Calculated properties

## In-Ga-Zn oxide (amorphous, 1:3:6 metal atomic ratio), 18 non-hydroxyl O atoms (those within 4 Å of the defect) at an O vacancy holding two H (charge +2; as one H on metal and a hydroxyl; the missing O was bonded to 4 Zn; nearest metals Zn at 1.8 Å, Zn at 2.1 Å, Zn at 2.7 Å, Zn at 2.9 Å and Ga at 3.5 Å)
DFT-r2SCAN results
remark: not checked against measurements; a learned potential made the glass; without the cell's charged background, about 0.2 eV higher per unit of positive charge
mean initial-state ΔEB(O 1s) relative to the same atoms with no defect: 0.23 eV